At the r²SCAN level, orthorhombic CaZr$_{2}$N$_{3}$ (Immm) shows a quadrupole coupling size (Zr) of 31.5 MHz and a highest NQR line (Zr) of 9.32 MHz.